DFT results

SnPbSSe, neutral Sn-on-Pb antisite in a sheet, 36-atom cell by LDA (remark: doubtful) -> E_vac − E_VBM 4.76 eV